CoW [Pmma]
functional: GGA-PBE
remark: doubtful: it includes the strain energy of another functional's geometry
formation energy per atom: 0.1 eV atom⁻¹

GaInSb2 [P3m1]
functional: r²SCAN
formation energy per atom: -0.2 eV atom⁻¹